Within MACE-MPA-0 (machine-learned potential), Ni2InSb (space group P21) is found to have a formation enthalpy of -0.04 eV atom⁻¹.